Computed values

Be3Cs2Se4 (space group Ibam) by DFT (r2SCAN) → ΔE(VB1–VB2) 0.02 eV
ZnTl2Rb2F6 (space group C2/m) by DFT (r2SCAN) → ΔE(VB1–VB2) 0.09 eV
Mg2SiO4 (magnesium orthosilicate) (space group Cmc21) by DFT (r2SCAN) → ΔE(VB1–VB2) 0.00 eV
Na4CaSi2Te6 (space group C2) by r²SCAN+rVV10 → ΔE(VB1–VB2) 0.01 eV
Sn2Mg3O7 (space group Cmc21) by DFT (r2SCAN) → ΔE(VB1–VB2) 0.00 eV
C14H12O5S (space group P-1) by r²SCAN+rVV10 → ΔE(VB1–VB2) 0.15 eV
K3AlS3 (space group C2/m) by r²SCAN+rVV10 → ΔE(VB1–VB2) 0.04 eV
SnTlRbF6 (space group P-31c) by DFT (r2SCAN) → ΔE(VB1–VB2) 0.18 eV
C11H14O3 (space group P1) by r²SCAN+rVV10 → ΔE(VB1–VB2) 0.11 eV
WSrON2 (space group Pca21) by DFT (r2SCAN) → ΔE(VB1–VB2) 0.00 eV
NdGaGe2O7 (space group P21/c) by DFT (r2SCAN) → ΔE(VB1–VB2) 0.00 eV
BiYO3 (space group Pnma) by DFT (r2SCAN) → ΔE(VB1–VB2) 0.22 eV
InBePO4 (space group Pna21) by DFT (r2SCAN) → ΔE(VB1–VB2) 0.05 eV
MnLaBaH6 (space group F-43m) by DFT (r2SCAN) → ΔE(VB1–VB2) 0.00 eV
C2H4N12 (space group P21/c) by r²SCAN+rVV10 → ΔE(VB1–VB2) 0.00 eV
Na3SnSiO7B (space group P21/m) by DFT (r2SCAN) → ΔE(VB1–VB2) 0.00 eV
C7H10FN3O3S (space group P-1) by r²SCAN+rVV10 → ΔE(VB1–VB2) 0.46 eV
AgPr2LiO2Se2 (space group P-4m2) by DFT (r2SCAN) → ΔE(VB1–VB2) 0.00 eV
MgCaGe2S6 (space group C2/c) by DFT (r2SCAN) → ΔE(VB1–VB2) 0.33 eV
InAg2TlBr6 (space group R3) by r²SCAN+rVV10 → ΔE(VB1–VB2) 0.00 eV
NbBiCa2O6 (space group Cmc21) by DFT (r2SCAN) → ΔE(VB1–VB2) 0.50 eV
ZnCN2 (space group I-42d) by DFT (r2SCAN) → ΔE(VB1–VB2) 0.04 eV
KAsIF3 (space group P-1) by DFT (r2SCAN) → ΔE(VB1–VB2) 0.00 eV
ordered Ba0.8Sr0.2Cl2 (space group I4/m) by r²SCAN+rVV10 → ΔE(VB1–VB2) 0.00 eV
C5H5ClN4 (space group Cmce) by r²SCAN+rVV10 → ΔE(VB1–VB2) 0.00 eV
Ti3Nd2O8Cl2 (space group Pbcn) by DFT (r2SCAN) → ΔE(VB1–VB2) 0.00 eV
Ca3B2N4 (space group Immm) by DFT (r2SCAN) → ΔE(VB1–VB2) 0.79 eV
RbAcH2F6 (space group C2/c) by DFT (r2SCAN) → ΔE(VB1–VB2) 0.00 eV
MgCeK2Te4 (space group P2/m) by r²SCAN+rVV10 → ΔE(VB1–VB2) 0.04 eV
GaSiTe3 (space group C2/m) by r²SCAN+rVV10 → ΔE(VB1–VB2) 0.01 eV
C10H8ClN3O2 (space group P-1) by r²SCAN+rVV10 → ΔE(VB1–VB2) 0.13 eV
W2GaLiO8 (space group P2/c) by DFT (r2SCAN) → ΔE(VB1–VB2) 0.00 eV